Calculated properties

Compound, Symmetry, Case, Theory, Remark, Result
tetragonal ordered MoGe0.5Si1.5, P4mm, H_i, DFT (r2SCAN), in a cell of 24 atoms, binding energy for single-H insertion -1.24 eV; change in cell volume induced by one extra hydrogen atom 3.1 Å³
cubic Zr3Zn17, Im-3, H_i, DFT (r2SCAN), -, binding energy for single-H insertion -0.18 eV; change in cell volume induced by one extra hydrogen atom 2.5 Å³; Δμ_tot of the cell upon incorporation of a single H atom 0.00 μ_B
Mo3ReSi8, P3221, interstitial H, DFT (r2SCAN), -, binding energy for single-H insertion -1.26 eV; change in cell volume induced by one extra hydrogen atom 4.7 Å³; Δμ_tot of the cell upon incorporation of a single H atom 0.00 μ_B
hexagonal KW19N30, P-62m, H_i, DFT (r2SCAN), -, binding energy for single-H insertion 1.56 eV; change in cell volume induced by one extra hydrogen atom -0.1 Å³; Δμ_tot of the cell upon incorporation of a single H atom 0.00 μ_B